{"compound": "gaseous GaH2(hmds)", "system": "name: (bis(trimethylsilyl)amido)dihydridogallium", "method": "G0W0@ωB97X-D3(BJ)//ωB97X-D3(BJ)", "remark": "not checked against measurements", "ionization energy of occupied level 20, counted from the highest, degenerate levels grouped [eV]": 26.0}
{"compound": "gaseous InMe2(hfac)", "system": "name: (hexafluoroacetylacetonato)dimethylindium", "method": "G0W0@ωB97X-D3(BJ)//ωB97X-D3(BJ)", "remark": "not checked against measurements", "ionization energy of occupied level 20, counted from the highest, degenerate levels grouped [eV]": 21.0, "ionization energy of occupied level 21, counted from the highest, degenerate levels grouped [eV]": 22.0, "ionization energy of occupied level 22, counted from the highest, degenerate levels grouped [eV]": 22.0, "ionization energy of occupied level 23, counted from the highest, degenerate levels grouped [eV]": 22.1, "ionization energy of occupied level 24, counted from the highest, degenerate levels grouped [eV]": 23.8, "ionization energy of occupied level 25, counted from the highest, degenerate levels grouped [eV]": 24.4}